Calculated properties

Within ωB97M-V/SMD//B3LYP-D4 with no outer waters, the aqueous species In(C5H7O2)2(H2O)2⁺ (octahedral, singlet, ligand bound by 4 carbonyl O; ligand, in any protonation state: acetylacetonate) is found to have a lowest Wiberg bond order from In to the ligand's carbonyl O of 0.38, a highest Wiberg bond order from In to the ligand's carbonyl O of 0.40, a smallest Wiberg bond order among the In–OH2 bonds of 0.27 and a largest In–water Wiberg bond order of 0.28.
Within r2SCAN+rVV10 on rescaled rev-vdW-DF2 geometries, a single Co dopant replacing a host atom 2.3 Å under the Ru(10-11) surface (remark: the same calculation in rev-vdW-DF2 missed its lab check on pure metals; its moment differs between functionals, so its structure may too; a lower magnetic state may have been missed) is found to have a substitution energy relative to bulk Ru and ferromagnetic bulk Co of 0.62 eV.
The band of the symmetric N-H stretch of weakly hydrogen-bonded NH2 bonded to Hf and Si (2 modes per cell) at the reacting site after the step N-H* + N-Hf(NH2)3* → (N)2Hf(NH2)2* + NH3 (earlier: HfCl4 binds at N-H and loses Cl as HCl, then NH3 replaces the grafted group's Cl with NH2, releasing HCl (three times)) on β-Si3N4(0001) with NH2 and NH coverages of 6.0 and 6.0 nm⁻² (cell area 1.5 nm²) was studied in GGA-PBEsol (remark: not checked against measurements; the product may have lower forms; rough, from few k-points), where its IR band intensity per simulation cell (sum over both field directions parallel to the surface) equals 320 km/mol.
A freestanding 4.71-nm-thick (010)-oriented thin film of zirconium disilicide (Cmcm, #63) (atomic layers: 31, termination: Si on Zr (both faces), unrelaxed first interlayer spacing: 2.14 Å, temperature: 300 K, current direction: [100]) was studied in PBEsol + non-self-consistent spin-orbit coupling on rescaled r2SCAN geometries (remark: not checked against measurements), where its ballistic-limit G/W equals 19.0 G₀/nm, its specific ballistic conductance Gb/A equals 0.315 ×10¹⁵ S/m², its ballistic conductance per unit area relative to bulk equals 0.928 and its σ/σ_bulk (same constant τ) equals 0.745.
The Al primary knock-on atom (PKA) in aluminum antimonide (F-43m, #216) (single 18.8 eV recoil along [-1 -0.72 0.65] in a 144-atom cell at 0 K, 4-fold Sb coordination, launched 11° from the vector to a bonded neighbour, initial line of flight passing 0.5 Å from the Sb atom 2.6 Å ahead) was studied in r2SCAN molecular dynamics, where its PKA displacement magnitude Δr(t = 3.91 fs) equals 0.45 angstrom, its PKA displacement magnitude Δr(t = 4.91 fs) equals 0.56 angstrom, its PKA displacement magnitude Δr(t = 7.02 fs) equals 0.78 angstrom, its PKA displacement magnitude Δr(t = 10.88 fs) equals 1.09 angstrom, its PKA displacement magnitude Δr(t = 16.12 fs) equals 1.21 angstrom and its PKA displacement magnitude Δr(t = 24.43 fs) equals 1.06 angstrom.
The aluminum–vacancy complex (Al_Hf–V_O) in o-hafnium oxide (Pca21, #29) (charge 0, spin 1/2, on the O site with 4 Hf at a mean 2.18 Å, about C1 symmetry, nucleus: Hf with 7 O at 2.06 to 2.25 Å, 3.75 Å from the atom with the most spin) was studied in r2SCAN on HSE06 geometries (remark: hardly checked against measurements for such a metal; the electron may be partly the host's own; the orbital term is left out, and may be large; the isotropic part lacks core polarization), where its isotropic component of the ¹⁷⁷Hf hyperfine tensor equals 15.0 MHz and its ¹⁷⁷Hf anisotropic hyperfine parameter b (A∥ = a + 2b) equals 0.57 MHz.
Within LAK + Landauer transport, Ti at the Σ3 (111)[1-10] symmetric tilt grain boundary in bcc W (substituting for W, 1.44 solute atoms per nm²) (remark: the same calculation in r2SCAN missed its lab check on pure metals' clean boundaries; the solute hardly binds there; the solute's site lies off the boundary plane; the functionals differ widely on the added resistance; may not be converged) is found to have an added area-specific resistance vs. the undoped boundary of -0.050 fΩ m², an areal resistance of 1.63 fΩ m², an average probability of electron reflection of 54.5 % and an area-normalized Landauer conductance of 0.3352 ×10¹⁵ S/m².
The fluorine–phosphorus complex (F_O–P_Si) in zirconium silicate (I41/amd, #141) (charge +1, spin 1/2, about Cs symmetry, nucleus: F with 2 Zr at 2.09 to 2.23 Å and 1 O at 2.40 Å, part of the defect, 2.65 Å from the atom with the most spin) was studied in HSE (remark: this charge is never the stable one; in a test radical the isotropic part was over 25% off the all-electron value), where its smallest-magnitude ¹⁹F HFC tensor principal component equals -2.35 MHz, its intermediate-magnitude principal value of the ¹⁹F hyperfine tensor equals -2.60 MHz, its ¹⁹F hyperfine A-tensor eigenvalue with the largest absolute value equals 4.38 MHz and its core contribution to the ¹⁹F Fermi-contact hyperfine coupling equals -0.31 MHz.
Within r²SCAN, the calcium–magnesium complex (Ca_La–Mg_Al) in rhombohedral perovskite lanthanum aluminate (charge-state-specific ground-state geometry) (remark: rough, as the host's stress is far from linear; not checked against measurements) is found to have an algebraically smallest eigenvalue of Pij, the elastic dipole tensor, in the 0 charge state (positive if the crystal expands) of -4.9 eV, a P2 (q = 0), elastic dipole tensor eigenvalue with P1 ≤ P2 ≤ P3 (positive for expansion) of 16.1 eV and a highest principal component of the elastic dipole tensor, P_max (charge state 0, positive for expansion of the host) of 17.1 eV.
Within BEEF-vdW on rescaled rev-vdW-DF2 geometries, near-surface outward diffusion of atomic F in the Si-terminated NiSi2(111) slab (least strongly bound atom of the F adlayer (9.8 nm⁻², 5 per cell), from its lowest-energy site within 2.58 Å below the surface to its lowest-energy adsorption site, other adatoms remaining on the surface) (remark: not checked against measurements; the saddle leads to a state with another adatom moved; not the effective barrier, as the route passes a lower minimum that would trap the atom) is found to have an energy of the saddle point relative to the starting site, without zero-point energy of 0.01 eV.
Within harmonic transition-state theory on r2SCAN+rVV10//rev-vdW-DF2, the reaction Al(C2H5)(MeCp)* → Al(C2H5)* + (MeCp)* on Al-terminated D023-ZrAl3(110) (remark: the same calculation in rev-vdW-DF2 missed its lab check on barriers; no saddle, as the path falls straight to the products) is found to have a log10 kb (s⁻¹ per site, unit coverages) at 300 °C of 9.4.
An In atom (bonded to 6 O; 3.75 Å from the defect) at interstitial H (charge +1; as a hydroxyl; nearest metals In at 2.8 Å, Zn at 2.8 Å, In at 2.9 Å, Ga at 3.4 Å and In at 3.7 Å) in non-crystalline In–Ga–Zn oxide with [In]:[Ga]:[Zn] = 10:1:1 was studied in HSE06 on r2SCAN geometries (remark: such values missed their lab check, which had only other elements; a learned potential made the glass; includes a lasting rearrangement of the glass), where its C_Q (e²qQ/h) of ¹¹⁵In equals -200 MHz.
Ba-doped SrTiO3 perovskite (4 Ba replacing Sr per 8 f.u.) (one quasi-random cell, (110) film clamped to the lattice of SrRuO3, space group Ama2) was studied in r2SCAN+rVV10 (remark: not checked against measurements; functionals give different space groups; for one orientation of the dopants), where its strain energy E_strain relative to the zero-stress cell equals 11.8 meV per formula unit, its average in-plane stress (tensile positive) equals -3.3 GPa and its applied biaxial strain (positive for tension) equals -1.03 %.
The boron–vacancy complex (B_Ga–V_N) in wurtzite gallium nitride (charge +3, Cs symmetry, local vibrational mode: the 6th highest of 9, mostly of atoms other than the defect's B, in a phonon gap) was studied in r²SCAN (remark: its lab check passed, but had no case like this), where its ω_harm equals 465 cm^-1 and its mode wavenumber in the harmonic approximation (defect B as B-10 rather than B-11) equals 465 cm^-1.
an antiparallel bilayer of H-WTe2 on PtS2 in AbC CbC stacking (atomic planes listed from the bottom, A/B/C for anions, layers strained to share one in-plane unit cell) was studied in rev-vdW-DF2 (remark: not checked against measurements; sensitive to the choice of valence shells), where its energy relative to AbC AcA stacking equals 114.87 meV per unit cell and its interlayer separation measured between the facing planes of atoms equals 3.875 angstrom.
The calcium–chlorine complex (Ca_Zr–Cl_O) in monoclinic zirconia (P21/c, #14) (charge 0, spin 1/2, on the O site with 3 Zr at a mean 2.09 Å, about C1 symmetry, nucleus: Ca with 6 O at 2.17 to 2.44 Å and 1 Cl at 2.59 Å, part of the defect, 2.31 Å from the atom with the most spin) was studied in r2SCAN on HSE06 geometries (remark: this charge is never the stable one), where its ⁴³Ca quadrupolar coupling constant CQ equals -2.14 MHz and its spin density integrated over the atom's Voronoi cell equals -0.001 electrons.
the product complex (PC) for the silylation GaF3(g) + Si2Cl6(g) → Ga(SiCl3)F2(g) + SiCl3F(g) (calculated as a singlet) was studied in ωB97X-D3(BJ), where its Si–F distance (bond formed in the reaction) equals 1.62 angstrom and its bond order (Mayer) of the Si–F bond formed on going from reactants to products equals 0.99.
Mo-site Ti paired with a neighbouring Te vacancy in free-standing ML 2H-MoTe2 was studied in rev-vdW-DF2 (remark: a lower bound, as the guest's own compounds aren't counted; not checked against measurements), where its E_form (neutral, Te-rich, hcp Ti reservoir) equals 1.06 eV.
gaseous GeH2Ph (name: dihydrido(phenyl)germanium) was studied in G0W0@ωB97X-D3(BJ)//ωB97X-D3(BJ) (remark: not checked against measurements), where its electron binding energy of occupied level 13, numbered downward from the highest with degenerate levels taken together equals 16.8 eV, its electron binding energy of occupied level 14, numbered downward from the highest with degenerate levels taken together equals 17.9 eV, its electron binding energy of occupied level 15, numbered downward from the highest with degenerate levels taken together equals 19.7 eV, its electron binding energy of occupied level 16, numbered downward from the highest with degenerate levels taken together equals 23.6 eV and its electron binding energy of occupied level 17, numbered downward from the highest with degenerate levels taken together equals 26.4 eV.
Within r²SCAN, interstitial zirconium (Zr_i) in α-quartz germanium dioxide (in the energetically most favorable arrangement on its migration route) (remark: a rival form or path lies close; not checked against measurements) is found to have a lowest eigenvalue of the elastic dipole tensor in charge state +4, with the Fermi level at the VBM (positive for lattice expansion) of -5.5 eV, an intermediate principal double-force moment of the defect (elastic dipole, positive = expansive), charge +4, Fermi level at the top of the valence band of -0.9 eV and a P_max(q = +4, EF = E_VBM), largest eigenvalue of the elastic dipole tensor (positive = expansion) of 5.1 eV.
The reaction Al* + 3 F* + 2 CH3COOH(g) → Al vacancy + AlF(CH3COO)2(g) + 2 HF(g) at a top Al atom (originally bonded to 5 F) on five-coordinate site of α-AlF3(01-12) (1.92 nm² surface cell) was studied in HSE06-D3(BJ)//r2SCAN+rVV10 (remark: r2SCAN+rVV10 missed its lab check on which materials etch), where its ΔE_rxn per atom removed (overall reaction) equals 4.79 eV.
Within GGA-PBEsol, silica (P41212, #92) (tetragonal α-cristobalite, [100] shear on (010) planes, relaxed in all other stresses) (remark: past the first instability in r2SCAN) is found to have a shear component of the Cauchy stress at an imposed shear strain of 54.2% of 15.3 GPa, a shear component of the Cauchy stress at an imposed shear strain of 55.1% of 15.4 GPa, a shear component of the Cauchy stress at an imposed shear strain of 56% of 15.5 GPa, a shear component of the Cauchy stress at an imposed shear strain of 56.9% of 14.9 GPa, a shear component of the Cauchy stress at an imposed shear strain of 57.8% of 11.2 GPa and a shear component of the Cauchy stress at an imposed shear strain of 59.5% of 10.1 GPa.
Within rev-vdW-DF2, an ordered monolayer of the phosphonic acid C12H27O3P (R-PO(OH)2 → RPO3H* + H*, R = dodecyl, H* on a surface anion) on bare tetragonal SrTiO3(001), TiO2-ended (Γ = 2.2 molecules nm⁻², 2/cell) is found to have a no. of gauche bonds in tails of 0 per cell, a mean number of surface anchoring bonds of 2 per molecule and an avg. bond length, adsorbate O to substrate Ti of 2.00 angstrom.
Within PBE0-D3(BJ)//ωB97X-D3(BJ), the gas-phase ion-pair formation e⁻ + BCl2(hfac) → BCl2⁺ + hfac⁻ + e⁻ (hfac: hexafluoroacetylacetonato) (remark: not checked against measurements) is found to have a thermochemical threshold Eth(0 K) of 8.85 eV.